{"formula": "pristine Mo(110)", "case": "Pt atom (in C8H13Pt; bonded to 3 C, and to 3 Mo of the surface) of the adsorbed product of the step Pt(MeCp)Me3 → Pt(MeCp)Me2* + Me*, surface coverage 0.89 nm⁻²", "xc": "r²SCAN ΔSCF on r²SCAN+rVV10 geometries", "remark": "not checked against measurements; the product may have lower forms; less sure for a transition metal in a compound", "core-level Pt 4f7/2 binding-energy shift (relative to Pt bonded to 8 C in gaseous Pt(MeCp)Me3, after adding the adsorbate-free surface's work function) [eV]": -2.11, "initial-state part of the Pt 4f7/2 shift (relative to Pt bonded to 8 C in gaseous Pt(MeCp)Me3, after adding the adsorbate-free surface's work function) [eV]": 0.59, "final-state (screening) part of the Pt 4f7/2 shift (relative to Pt bonded to 8 C in gaseous Pt(MeCp)Me3, after adding the adsorbate-free surface's work function) [eV]": -2.70}
{"formula": "surface reaction Mo(NH2)I2(ads) → Mo(NH)I2(ads) + H(ads) on the Mo/N-terminated (001) plane of β-Mo2N", "xc": "rev-vdW-DF2", "N-H distance in the transition state (breaking bond) [Å]": 1.30, "magnitude of the transition state's imaginary frequency (rigid slab) [cm-1]": 1115, "net Bader charge on the adsorbate in the transition state [e]": -0.99, "zero-point correction to the forward barrier [eV]": -0.23}
{"formula": "exchange reaction GeCl4(g) + AlI3(g) → GeCl3I(g) + AlClI2(g)", "xc": "ωB97X-D3(BJ)", "Ge-Cl distance (reacting bond in the first reactant) [Å]": 2.11, "Ge-Cl Mayer bond order (reacting bond in the first reactant)": 1.12, "Hirshfeld charge on the Ge in the first reactant [e]": 0.42, "Al-I distance (reacting bond in the second reactant) [Å]": 2.43, "Al-I Mayer bond order (reacting bond in the second reactant)": 1.29, "Hirshfeld charge on the Al in the second reactant [e]": 0.35}
{"formula": "wurtzite CdS", "case": "Ag incorporated on the Cd sublattice", "xc": "DD-RSH-CAM", "remark": "this charge state isn't settled", "distance from the Ag atom to its nearest neighbour, S (charge +2) [Å]": 2.38, "displacement of the Ag atom from the lattice site (charge +2) [Å]": 0.81}
{"formula": "solid Al2(C8H5F3NO)2(OtBu)4 (C8H5F3NO has SMILES [O-]C(=Cc1ccccn1)C(F)(F)F)", "case": "P21/c phase, molecular solid, 4 formula units in each primitive cell", "xc": "PBE0-D4//rev-vdW-DF2", "remark": "the same calculation in rev-vdW-DF2 missed its lab check on differences between like compounds", "static sublimation energy (no vibrations) [kJ/mol]": 139.4, "sublimation enthalpy at 298 K (estimated as the static energy minus 2RT) [kJ/mol]": 134.4, "D4 dispersion part of the static sublimation energy [kJ/mol]": 156.4}
{"formula": "splitting of chemisorbed SiCl2F into adsorbed SiCl2 and a fluorine adatom on Si-terminated NiSi2(111)", "xc": "r²SCAN+rVV10//rev-vdW-DF2", "remark": "the same calculation in rev-vdW-DF2 missed its lab check", "activation barrier from the adsorbed reactant [eV]": 1.18}
{"formula": "monoclinic HfO2", "sg": "P21/c", "case": "C on O's site next to interstitial H, on the O site with 3 Hf neighbours at a mean 2.08 Å, net spin 0 μB at charge +3 and 1 μB at charge +2, in a metastable form at charge +3", "xc": "DD-r²SCAN", "remark": "it has rearranged away from the named sites; one charge is never the lowest (negative U); one vibration describes it poorly; the host also self-traps holes; such values missed their lab check", "emission width at 0 K (hole capture at charge +2) [eV]": 0.41}
{"formula": "reaction W(cyclo[CCHCHCHCH])(Cp)* → W(Cp)* + cyclo[CCHCHCHCH]* on W(110)", "xc": "rev-vdW-DF2", "remark": "this method missed its lab check", "activation barrier from the adsorbed reactant [eV]": 0.95}
{"formula": "the reaction CH3CO* + O* → CH2CO* + OH* on Co(0001)", "xc": "RPBE//rev-vdW-DF2", "remark": "not checked against measurements", "reaction energy (each species adsorbed separately) [eV]": 0.59}
{"formula": "bare Ru(0001) surface", "case": "reaction C2H5O* + H2O → EtOH + OH* at a full inhibitor layer of ethanol (bound by EtOH → C2H5O* + ½ H2; 5.7 per nm²), supercell area of 1.57 nm²", "xc": "r²SCAN+rVV10", "Bader charge of the reacting Ru atom at the transition state [e]": 0.23, "Bader charge of the reacting H atom at the transition state [e]": 0.63}
{"formula": "InP (F-43m) with Sn replacing 3.12% of the In atoms (6.1×10²⁰ cm⁻³)", "case": "ordered doping with neutral centers, lattice parameters constrained to undoped r2SCAN+rVV10 values, excluding spin-orbit coupling", "xc": "TASK on r²SCAN geometries", "remark": "not checked against measurements; its carriers are neither clearly free nor bound", "magnetic moment per dopant [μB]": 0.68, "magnetic moment on Sn [μB]": 0.12, "magnetic moment on Sn's neighbors [μB]": 0.22}
{"formula": "amorphous WO3 with 4.1 OH per nm² (a model of tungsten's native oxide)", "case": "reaction butanal → butanal* (bound by its C and its O), 1.46 nm² cell, gas at 10 Pa", "xc": "transition-state theory on ωB97M-V//r²SCAN+rVV10", "remark": "r2SCAN+rVV10 missed its lab check on sticking probabilities; a higher saddle may lie on the way; an unconfirmed saddle; from a constrained structure, not a true saddle; one patch of a glass that a learned potential made; the product can fall back, so it assumes a further step that takes 1 s; with estimated vibrations", "log10 of the net rate per site in s⁻¹, ignoring competing reactions (150 °C)": -10.2, "log10 of the net rate per site in s⁻¹, ignoring competing reactions (250 °C)": -11.0, "log10 of the net rate per site in s⁻¹, ignoring competing reactions (350 °C)": -11.6, "log10 of the net rate per site in s⁻¹, ignoring competing reactions (450 °C)": -12.0}
{"formula": "amorphous InGaZnO4 of low density (4.75 g/cm³)", "case": "Zn atom (bonded to 4 O; 3.40 Å from the defect) at interstitial H (charge +1; as a hydroxyl; nearest metals Ga at 2.4 Å, In at 2.6 Å, Zn at 2.8 Å, Ga at 3.2 Å and Zn at 3.3 Å)", "xc": "r2SCAN meta-GGA", "remark": "not checked against measurements; a learned potential made the glass; without the cell's charged background, about 0.2 eV higher per unit of positive charge; with the core hole its sign may differ", "initial-state Zn 1s binding-energy shift (relative to its element's mean in the defect-free film) [eV]": -0.31, "initial-state Zn 1s binding-energy shift (relative to the same atom without the defect) [eV]": 0.07}
{"formula": "gas-phase reaction La(SiH3)Cl2 → LaCl2 + SiH3", "xc": "PBE0-D3(BJ)", "remark": "not checked against measurements", "bond dissociation enthalpy at 298 K [kJ/mol]": 228.6, "reaction entropy at 298 K and 1 bar [J/(mol K)]": 135}
{"formula": "the gas-phase reaction Ru(C2H5)Cp(CO)2 + HOSiH2OSiH2OH → Ru(OSiH2OSiH2OH)Cp(CO)2 + C2H6", "case": "second reactant: a molecular model of a pair of neighbouring silanols; surface modeled: silica", "xc": "transition-state theory with Eckart tunneling on PBE0-D3(BJ)//ωB97X-D3(BJ)", "remark": "not checked against measurements; a proton relay through the neighboring OH wasn't searched, and can be far lower; a lower saddle may exist", "log10 of the rate constant in cm³ molecule⁻¹ s⁻¹ (100 °C, high-pressure limit)": -36.6, "log10 of the rate constant in cm³ molecule⁻¹ s⁻¹ (200 °C, high-pressure limit)": -32.4, "log10 of the rate constant in cm³ molecule⁻¹ s⁻¹ (300 °C, high-pressure limit)": -29.7, "log10 of the rate constant in cm³ molecule⁻¹ s⁻¹ (400 °C, high-pressure limit)": -27.8}
{"formula": "gaseous MoOCl3", "case": "name: trichlorooxomolybdenum", "xc": "ωB97M-V//ωB97X-D3(BJ)", "remark": "not checked against measurements", "vertical ionization energy [eV]": 9.19, "adiabatic ionization energy [eV]": 8.84, "vertical electron affinity [eV]": 2.68, "adiabatic electron affinity [eV]": 3.24, "anion vertical detachment energy [eV]": 3.65}
{"formula": "gaseous BMe(PH3)", "case": "name: methyl(phosphine)boron", "xc": "CCSD(T)//ωB97X-D3(BJ)", "remark": "not checked against measurements; a ground state's spin is unsure", "vertical ionization energy [eV]": 6.70, "adiabatic electron affinity [eV]": 0.36}
{"formula": "gas-phase dissociative electron attachment e⁻ + Fe(C4H6)(CO)3 → Fe(CO)3⁻ + 1,3-C4H6", "case": "ligand: butadiene", "xc": "r²SCAN-D4//ωB97X-D3(BJ)", "remark": "not checked against measurements; the double hybrid and the other functionals disagree; a ground state's spin is unsure", "thermochemical threshold energy at 0 K [eV]": 0.74}
{"formula": "scission of the B–O bond in the borosilicate glass model cluster B(OH)F-OSi(OH)3 by aqueous HF2⁻", "case": "microsolvated by 3 extra waters, 1 mol/L etchant, associative route", "xc": "ωB97M-V/SMD//B3LYP-D4", "remark": "this method missed its lab check", "Gibbs energy barrier at 25 °C (largest rise from the reactants or any minimum reached first) [kJ/mol]": 54.2, "log10 of the Eyring rate per bond in s⁻¹ (25 °C, 1 mol/L of etchant)": 3.3, "log10 of the second-order Eyring rate constant per bond in L mol⁻¹ s⁻¹ (25 °C, dilute limit)": 7.7}
{"formula": "single Bi atom on freestanding 1T-ZrS2 monolayer with two S vacancies at nearest sites on opposite faces", "xc": "r²SCAN+rVV10", "remark": "not checked against measurements; may not be converged; the empty opening is metastable; leaving the opening costs more", "barrier to pass through the sheet from where it lands [eV]": 2.00}
{"formula": "amorphous Al2O3 on amorphous InGaZn4O7", "case": "Si on Zn's site with added H (charge +3; 2.3 Å into the amorphous InGaZn4O7 from the interface; nearest its centre are O at 1.6 Å, Zn at 1.9 Å and Zn at 2.1 Å) in a stack", "xc": "PBEsol on HSE06 geometries", "remark": "atoms' shifts narrowly missed their lab check; one small model of the interface; includes a wider rearrangement of the stack", "initial-state O 1s binding-energy shift caused by the defect (one atom 1.6 Å from the defect's centre) [eV]": 1.16, "initial-state Zn 2p binding-energy shift caused by the defect (one atom 1.9 Å from the defect's centre) [eV]": 1.22, "initial-state Zn 2p binding-energy shift caused by the defect (one atom 2.1 Å from the defect's centre) [eV]": 1.19, "initial-state O 1s binding-energy shift caused by the defect (one atom 2.3 Å from the defect's centre) [eV]": 0.91, "initial-state O 1s binding-energy shift caused by the defect (one atom 2.4 Å from the defect's centre) [eV]": 1.31, "initial-state O 1s binding-energy shift caused by the defect (one atom 2.5 Å from the defect's centre) [eV]": 1.64}
{"formula": "anatase TiO2 with 2 Al for Ti and 1 O vacancy in 16 formula units", "case": "one quasi-random cell, stress-free, space group P1, the ideal anatase cell's axes a ≤ b, single domain at 0 K and fixed strain", "xc": "DFT-LDA", "remark": "the same calculation in r2SCAN+rVV10 missed its lab check", "mean static permittivity": 32.7, "static permittivity along a": 37.2, "static permittivity along b": 38.7, "static permittivity along c": 22.2}
{"formula": "Cd3Sc", "sg": "P63/mmc, hexagonal", "case": "r2SCAN-relaxed structure", "xc": "r²SCAN + Boltzmann transport with a constant mean free path", "remark": "this method missed its lab check; the mean Hall coefficient's sign depends on the scattering that is assumed", "ordinary weak-field Hall coefficient at 295 K (negative if electron-like) (field along a) [×10⁻¹⁰ m³/C]": -1.49, "ordinary weak-field Hall coefficient at 295 K (negative if electron-like) (field along c) [×10⁻¹⁰ m³/C]": 6.71, "ordinary weak-field Hall coefficient at 295 K (negative if electron-like) (averaged over directions) [×10⁻¹⁰ m³/C]": 1.25}
{"formula": "gas-phase ion-pair formation e⁻ + Ti(OMe)3(SMe) → Ti(OMe)2(SMe)⁺ + OCH3⁻ + e⁻", "xc": "PBE0-D3(BJ)//ωB97X-D3(BJ)", "remark": "not checked against measurements", "thermochemical threshold energy at 0 K [eV]": 9.25}
{"formula": "Si(111), with one H on each top Si atom", "case": "etch step (*Si)3Si• + Br2(g) → (*Si)3SiBr + Br(g) (the dangling bond taking Br from Br2), 1.15 nm² cell", "xc": "HSE06-D3(BJ)//r²SCAN+rVV10", "remark": "not checked against measurements; without the halogen atom's spin-orbit coupling", "reaction energy (from the separated reactants to the separated products) [eV]": -1.54}
{"formula": "elementary step HBr* + O* → OH* + Br* on Mo3Si(110) with Si termination", "xc": "RPBE//rev-vdW-DF2", "remark": "not checked against measurements", "reaction energy (each species adsorbed separately) [eV]": -1.21}
{"formula": "Ir", "sg": "Fm-3m, cubic", "case": "(111) cleavage through a layer of interstitial H, H coverage 3.91 atoms nm⁻² or 1 per 4 primitive 1×1 cells, no net cell charge, cleavage through a 2.22 Å interlayer gap", "xc": "r2SCAN meta-GGA", "remark": "not checked against measurements", "relaxed work of separation (both faces together) [J/m²]": 4.01}
{"formula": "gaseous VO(NH2)3", "case": "name: triamidooxovanadium", "xc": "B2GP-PLYP-D3(BJ)//ωB97X-D3(BJ)", "remark": "not checked against measurements; spin-contaminated", "vertical ionization energy [eV]": 9.18, "adiabatic ionization energy [eV]": 8.65}
{"formula": "beta-Si3N4", "sg": "P63/m, hexagonal", "case": "Se incorporated on the N sublattice, N 2c site on the threefold axis, +1 charge state, free-carrier scattering neglected, defect concentration 1 × 10²⁰ cm⁻³, directionally averaged", "xc": "PBEsol (partly with r²SCAN force constants) + T-matrix and Boltzmann transport", "remark": "the same calculation in r2SCAN missed its lab check on dopants that give free carriers; the defect's scattering is probably a little low; this method makes the pure crystal's conductivity far too high", "added thermal resistivity at 300 K [m K/kW]": 7.8}
{"formula": "TiSi", "sg": "Pnma, orthorhombic", "case": "interstitial N (N_i) diffusion, highest-lying saddle-point configuration for nitrogen migration in the [010] direction, with 1 Si and 2 Ti beside the migrating atom", "xc": "r2SCAN meta-GGA", "shortest N-Si distance [Å]": 1.68, "shortest N-Ti distance [Å]": 1.86, "distance of N from the nearest ideal Si site [Å]": 1.23, "length of N's hop [Å]": 1.80}
{"formula": "AlTi2C", "sg": "P63/mmc, hexagonal", "case": "V_Al–O complex, oxygen with 3 Ti in its first coordination shell", "xc": "r2SCAN meta-GGA", "vibrational energy ħω of O in the fixed host (lowest of three modes) [meV]": 47, "vibrational energy ħω of O in the fixed host (middle of three modes) [meV]": 47, "vibrational energy ħω of O in the fixed host (highest of three modes) [meV]": 57}
{"formula": "bare Cu(111)", "case": "O atom (bonded to S) of intact adsorbed MeSO3H, coverage 1.14 per nm²", "xc": "RPBE ΔSCF on r²SCAN+rVV10 geometries", "remark": "its lab check passed, but had no case like this", "core-level O 1s binding energy (from the Fermi level, calibrated to one measured line) [eV]": 532.23}